Calculated properties

Task: estimate the DFT-r2SCAN result for ScMg4Ag (#123).
Answer: elastic constant (C11) 73.2 GPa, elastic constant (C12) 38.8 GPa, elastic constant (C13) 42.8 GPa, elastic constant (C33) 55.4 GPa, elastic constant (C44) 52.5 GPa and elastic constant (C66) 38.8 GPa

Task: estimate the DFT-r2SCAN result for Cr3NiAs4 (#10).
Answer: field gradient Vzz (Ni) 0.78 ×10²¹ V/m², field gradient's asymmetry (Ni) 0.82, quadrupole coupling size (Ni) 3.04 MHz and highest NQR line (Ni) 1.68 MHz

Q: What does DFT-r2SCAN give for Hf2FeCo (#123)?
A: The nearest neighbours (Hf–Co) is 2.73 Å and the nearest neighbours (Hf–Fe) is 2.73 Å.

Task: estimate the DFT-r2SCAN result for Sr5Al2Sn5 (#12).
Answer: interband ε2 (0.5 eV) 22, interband ε2 (0.75 eV) 22, interband ε2 (1 eV) 23, interband ε2 (1.25 eV) 18, interband ε2 (1.5 eV) 17 and interband ε2 (2 eV) 18